[scalar-relativistic r2SCAN] isolated neutral Zn–Rh diatomic system, lowest unrestricted SCF solution located: expectation value of S² at a separation of 0.3 Å = 0.75, expectation value of S² at a separation of 0.35 Å = 3.76, expectation value of S² at a separation of 0.4 Å = 3.76, expectation value of S² at a separation of 0.45 Å = 3.76, expectation value of S² at a separation of 0.5 Å = 0.76, expectation value of S² at a separation of 0.6 Å = 0.76
[scalar-relativistic r2SCAN] an isolated pair of neutral Mg and P atoms, lowest electronic state found, spin-unrestricted: expectation value of S² at a separation of 1.5 Å = 0.76, expectation value of S² at a separation of 1.6 Å = 0.83, expectation value of S² at a separation of 1.8 Å = 0.84, expectation value of S² at a separation of 2 Å = 0.88, expectation value of S² at a separation of 2.2 Å = 0.95
[scalar-relativistic r2SCAN] isolated neutral Na–Sn diatomic system, lowest unrestricted SCF solution located: expectation value of S² at a separation of 0.25 Å = 0.75, expectation value of S² at a separation of 0.3 Å = 0.75, expectation value of S² at a separation of 0.35 Å = 0.75, expectation value of S² at a separation of 0.4 Å = 0.76, expectation value of S² at a separation of 0.45 Å = 0.76, expectation value of S² at a separation of 0.5 Å = 0.76
[scalar-relativistic r2SCAN] isolated neutral F–Na diatomic system, lowest unrestricted SCF solution located: expectation value of S² at a separation of 1.4 Å = 0.00, expectation value of S² at a separation of 1.5 Å = 0.00
[scalar-relativistic r2SCAN] isolated neutral P–Bi diatomic system, lowest unrestricted SCF solution located: expectation value of S² at a separation of 2.2 Å = 0.00
[scalar-relativistic r2SCAN] isolated neutral K–W diatomic system, lowest unrestricted SCF solution located: expectation value of S² at a separation of 1.3 Å = 3.77, expectation value of S² at a separation of 1.4 Å = 3.77, expectation value of S² at a separation of 1.5 Å = 3.77, expectation value of S² at a separation of 1.6 Å = 3.78, expectation value of S² at a separation of 1.8 Å = 8.79, expectation value of S² at a separation of 2 Å = 8.81
[scalar-relativistic r2SCAN] an isolated pair of neutral Ru and Hg atoms, lowest electronic state found, spin-unrestricted: expectation value of S² at a separation of 0.4 Å = 6.01, expectation value of S² at a separation of 0.45 Å = 6.02, expectation value of S² at a separation of 0.5 Å = 0.00, expectation value of S² at a separation of 0.6 Å = 0.00, expectation value of S² at a separation of 0.7 Å = 0.00, expectation value of S² at a separation of 0.8 Å = 0.00
[scalar-relativistic r2SCAN] an isolated pair of neutral N and Kr atoms, lowest electronic state found, spin-unrestricted: expectation value of S² at a separation of 0.9 Å = 0.75, expectation value of S² at a separation of 1 Å = 0.75, expectation value of S² at a separation of 1.1 Å = 0.75, expectation value of S² at a separation of 1.2 Å = 0.76, expectation value of S² at a separation of 1.3 Å = 0.76, expectation value of S² at a separation of 1.4 Å = 0.76
[scalar-relativistic r2SCAN] isolated neutral Se–Zr diatomic system, lowest unrestricted SCF solution located: expectation value of S² at a separation of 0.3 Å = 2.00, expectation value of S² at a separation of 0.35 Å = 2.00, expectation value of S² at a separation of 0.4 Å = 2.00, expectation value of S² at a separation of 0.45 Å = 2.00, expectation value of S² at a separation of 0.5 Å = 0.00, expectation value of S² at a separation of 0.6 Å = 0.00
[scalar-relativistic r2SCAN] isolated neutral S–W diatomic system, lowest unrestricted SCF solution located: expectation value of S² at a separation of 0.25 Å = 0.00, expectation value of S² at a separation of 0.3 Å = 2.01, expectation value of S² at a separation of 0.35 Å = 2.01, expectation value of S² at a separation of 0.4 Å = 0.00, expectation value of S² at a separation of 0.45 Å = 0.00, expectation value of S² at a separation of 0.5 Å = 0.00
[scalar-relativistic r2SCAN] neutral W atom interacting with a second neutral W atom in vacuum, lowest unrestricted SCF solution located: expectation value of S² at a separation of 1.6 Å = 0.15, expectation value of S² at a separation of 1.8 Å = 0.00, expectation value of S² at a separation of 2 Å = 1.58
[scalar-relativistic r2SCAN] isolated neutral C–Pd diatomic system, lowest unrestricted SCF solution located: expectation value of S² at a separation of 0.15 Å = 2.02, expectation value of S² at a separation of 0.2 Å = 2.01, expectation value of S² at a separation of 0.25 Å = 2.00, expectation value of S² at a separation of 0.3 Å = 2.01, expectation value of S² at a separation of 0.35 Å = 2.03, expectation value of S² at a separation of 0.4 Å = 2.05
[scalar-relativistic r2SCAN] isolated neutral Ag–Lu diatomic system, lowest unrestricted SCF solution located: expectation value of S² at a separation of 1.5 Å = 2.01, expectation value of S² at a separation of 1.6 Å = 2.01, expectation value of S² at a separation of 1.8 Å = 0.00, expectation value of S² at a separation of 2 Å = 0.00, expectation value of S² at a separation of 2.2 Å = 0.00, expectation value of S² at a separation of 2.4 Å = 0.00
[scalar-relativistic r2SCAN] isolated neutral Sc–La diatomic system, lowest unrestricted SCF solution located: expectation value of S² at a separation of 0.3 Å = 0.39, expectation value of S² at a separation of 0.35 Å = 2.01, expectation value of S² at a separation of 0.4 Å = 2.01, expectation value of S² at a separation of 0.45 Å = 6.01, expectation value of S² at a separation of 0.5 Å = 2.07, expectation value of S² at a separation of 0.6 Å = 2.00
[scalar-relativistic r2SCAN] isolated neutral Lu–W diatomic system, lowest unrestricted SCF solution located: expectation value of S² at a separation of 1.5 Å = 0.76, expectation value of S² at a separation of 1.6 Å = 0.76, expectation value of S² at a separation of 1.8 Å = 3.81, expectation value of S² at a separation of 2 Å = 3.91, expectation value of S² at a separation of 2.2 Å = 4.02
[scalar-relativistic r2SCAN] an isolated pair of neutral Na and Ar atoms, lowest electronic state found, spin-unrestricted: expectation value of S² at a separation of 0.4 Å = 3.75, expectation value of S² at a separation of 0.45 Å = 0.76, expectation value of S² at a separation of 0.5 Å = 1.04, expectation value of S² at a separation of 0.6 Å = 0.76, expectation value of S² at a separation of 0.7 Å = 0.76, expectation value of S² at a separation of 0.8 Å = 0.75
[scalar-relativistic r2SCAN] isolated neutral O–K diatomic system, lowest unrestricted SCF solution located: expectation value of S² at a separation of 0.35 Å = 0.75, expectation value of S² at a separation of 0.4 Å = 0.75, expectation value of S² at a separation of 0.45 Å = 0.75, expectation value of S² at a separation of 0.5 Å = 0.75, expectation value of S² at a separation of 0.6 Å = 0.75, expectation value of S² at a separation of 0.7 Å = 0.75
[scalar-relativistic r2SCAN] isolated neutral Ca–Sr diatomic system, lowest unrestricted SCF solution located: expectation value of S² at a separation of 0.25 Å = 2.03, expectation value of S² at a separation of 0.3 Å = 2.17, expectation value of S² at a separation of 0.35 Å = 2.02, expectation value of S² at a separation of 0.4 Å = 0.00, expectation value of S² at a separation of 0.45 Å = 0.00, expectation value of S² at a separation of 0.5 Å = 0.00
[scalar-relativistic r2SCAN] isolated neutral Mn–Se diatomic system, lowest unrestricted SCF solution located: expectation value of S² at a separation of 0.25 Å = 0.76, expectation value of S² at a separation of 0.3 Å = 3.75, expectation value of S² at a separation of 0.35 Å = 0.76, expectation value of S² at a separation of 0.4 Å = 0.76, expectation value of S² at a separation of 0.45 Å = 0.76, expectation value of S² at a separation of 0.5 Å = 0.76
[scalar-relativistic r2SCAN] isolated neutral Co–Ba diatomic system, lowest unrestricted SCF solution located: expectation value of S² at a separation of 1.3 Å = 0.75, expectation value of S² at a separation of 1.4 Å = 0.75, expectation value of S² at a separation of 1.5 Å = 0.75, expectation value of S² at a separation of 1.6 Å = 0.75, expectation value of S² at a separation of 1.8 Å = 0.76, expectation value of S² at a separation of 2 Å = 0.90
[scalar-relativistic r2SCAN] isolated neutral Si–Ar diatomic system, lowest unrestricted SCF solution located: expectation value of S² at a separation of 1.6 Å = 2.02, expectation value of S² at a separation of 1.8 Å = 2.03, expectation value of S² at a separation of 2 Å = 2.02, expectation value of S² at a separation of 2.2 Å = 2.02, expectation value of S² at a separation of 2.4 Å = 2.02, expectation value of S² at a separation of 2.6 Å = 2.01
[scalar-relativistic r2SCAN] isolated neutral S–Kr diatomic system, lowest unrestricted SCF solution located: expectation value of S² at a separation of 3 Å = 2.01, expectation value of S² at a separation of 3.25 Å = 2.01
[scalar-relativistic r2SCAN] isolated neutral Ca–Xe diatomic system, lowest unrestricted SCF solution located: expectation value of S² at a separation of 3.25 Å = 0.00, expectation value of S² at a separation of 3.5 Å = 0.00, expectation value of S² at a separation of 3.75 Å = 0.00, expectation value of S² at a separation of 4 Å = 0.00, expectation value of S² at a separation of 4.4 Å = 0.00
[scalar-relativistic r2SCAN] isolated neutral Li–Ne diatomic system, lowest unrestricted SCF solution located: expectation value of S² at a separation of 1.2 Å = 0.75, expectation value of S² at a separation of 1.3 Å = 0.75, expectation value of S² at a separation of 1.4 Å = 0.75, expectation value of S² at a separation of 1.5 Å = 0.75, expectation value of S² at a separation of 1.6 Å = 0.75, expectation value of S² at a separation of 1.8 Å = 0.75
[scalar-relativistic r2SCAN] isolated neutral Al–Hg diatomic system, lowest unrestricted SCF solution located: expectation value of S² at a separation of 1.2 Å = 3.76, expectation value of S² at a separation of 1.3 Å = 0.76, expectation value of S² at a separation of 1.4 Å = 0.76, expectation value of S² at a separation of 1.5 Å = 0.76, expectation value of S² at a separation of 1.6 Å = 0.76, expectation value of S² at a separation of 1.8 Å = 0.76
[scalar-relativistic r2SCAN] isolated neutral Li–Zn diatomic system, lowest unrestricted SCF solution located: expectation value of S² at a separation of 2.2 Å = 0.76, expectation value of S² at a separation of 2.4 Å = 0.76, expectation value of S² at a separation of 2.6 Å = 0.76
[scalar-relativistic r2SCAN] an isolated pair of neutral Tc and Bi atoms, lowest electronic state found, spin-unrestricted: expectation value of S² at a separation of 1.5 Å = 2.03, expectation value of S² at a separation of 1.6 Å = 2.03, expectation value of S² at a separation of 1.8 Å = 2.05, expectation value of S² at a separation of 2 Å = 2.21, expectation value of S² at a separation of 2.2 Å = 6.24, expectation value of S² at a separation of 2.4 Å = 6.47
[scalar-relativistic r2SCAN] isolated neutral P–Ag diatomic system, lowest unrestricted SCF solution located: expectation value of S² at a separation of 1.2 Å = 2.01, expectation value of S² at a separation of 1.3 Å = 2.01, expectation value of S² at a separation of 1.4 Å = 2.01, expectation value of S² at a separation of 1.5 Å = 2.01, expectation value of S² at a separation of 1.6 Å = 2.01, expectation value of S² at a separation of 1.8 Å = 2.01
[scalar-relativistic r2SCAN] isolated neutral Ti–Re diatomic system, lowest unrestricted SCF solution located: expectation value of S² at a separation of 1.3 Å = 0.75, expectation value of S² at a separation of 1.4 Å = 0.76, expectation value of S² at a separation of 1.5 Å = 0.76, expectation value of S² at a separation of 1.6 Å = 0.76, expectation value of S² at a separation of 1.8 Å = 0.82, expectation value of S² at a separation of 2 Å = 1.69
[scalar-relativistic r2SCAN] isolated neutral He–Ru diatomic system, lowest unrestricted SCF solution located: expectation value of S² at a separation of 2.2 Å = 6.00, expectation value of S² at a separation of 2.4 Å = 6.00, expectation value of S² at a separation of 2.6 Å = 6.00, expectation value of S² at a separation of 2.8 Å = 6.00, expectation value of S² at a separation of 3 Å = 6.00
[scalar-relativistic r2SCAN] an isolated pair of neutral Ru atoms, lowest electronic state found, spin-unrestricted: expectation value of S² at a separation of 1.3 Å = 0.20, expectation value of S² at a separation of 1.4 Å = 0.08, expectation value of S² at a separation of 1.5 Å = 0.00, expectation value of S² at a separation of 1.6 Å = 0.00, expectation value of S² at a separation of 1.8 Å = 0.00, expectation value of S² at a separation of 2 Å = 6.04
[scalar-relativistic r2SCAN] isolated neutral F–Ar diatomic system, lowest unrestricted SCF solution located: expectation value of S² at a separation of 0.35 Å = 0.77, expectation value of S² at a separation of 0.4 Å = 0.79, expectation value of S² at a separation of 0.45 Å = 0.75, expectation value of S² at a separation of 0.5 Å = 0.75, expectation value of S² at a separation of 0.6 Å = 0.75, expectation value of S² at a separation of 0.7 Å = 0.75